{"formula": "Ag1 Ni3 Sb1 Sn2", "sg": "Cm", "xc": "LAK", "remark": "doubtful: it includes the strain energy of another functional's geometry", "E_f [eV atom⁻¹]": 0.08}
{"formula": "Cd2 Cs1 Na1 Sb2", "sg": "P-3m1", "xc": "r²SCAN", "E_f [eV atom⁻¹]": -0.48}
{"formula": "B4 In2 P1 Sb5", "sg": "P3m1", "xc": "r²SCAN", "E_f [eV atom⁻¹]": 0.31}
{"formula": "Ag1 Au1 La2 Sn4", "sg": "Amm2", "xc": "PET-OMat-S (machine-learned potential)", "E_f [eV atom⁻¹]": -0.54}
{"formula": "Zr3NbSe8", "sg": "P-6m2", "xc": "rev-vdW-DF2", "E_f [eV atom⁻¹]": -1.12}
{"formula": "Au4 Rh1 Sc5", "sg": "P4/mmm", "xc": "PBEsol", "E_f [eV atom⁻¹]": -0.85}
{"formula": "Cu3 In1 Se2", "sg": "C2/m", "xc": "PBEsol", "E_f [eV atom⁻¹]": -0.13}
{"formula": "As4 Ga4 In3 N3", "sg": "R3m", "xc": "PBEsol", "E_f [eV atom⁻¹]": 0.02}
{"formula": "In4GaP4Sb", "sg": "R3m", "xc": "PET-MAD-S 1.6 (machine-learned potential)", "E_f [eV atom⁻¹]": -0.31}
{"formula": "C8H7ClO2Ru", "sg": "P-1", "xc": "rVV10", "E_f [eV atom⁻¹]": -0.33}
{"formula": "Ni6 Pd1 Pt1", "sg": "Fm-3m", "xc": "PET-OMat-S (machine-learned potential)", "E_f [eV atom⁻¹]": -0.03}
{"formula": "Ba2TiSnO6", "sg": "Pmm2", "xc": "PBEsol", "E_f [eV atom⁻¹]": -2.76}
{"formula": "Nb2NiAl3", "sg": "P63/mmc", "xc": "r²SCAN", "E_f [eV atom⁻¹]": -0.59}
{"formula": "Ir1 O4 Ru1", "sg": "Pmn2_1", "xc": "SevenNet-0 (machine-learned potential)", "E_f [eV atom⁻¹]": -0.92}
{"formula": "FrK2AgAu2P2", "sg": "C2/m", "xc": "HSE06", "E_f [eV atom⁻¹]": -0.47}
{"formula": "VGaS2", "sg": "R-3m", "xc": "AM05", "remark": "doubtful: it includes the strain energy of another functional's geometry", "E_f [eV atom⁻¹]": -0.68}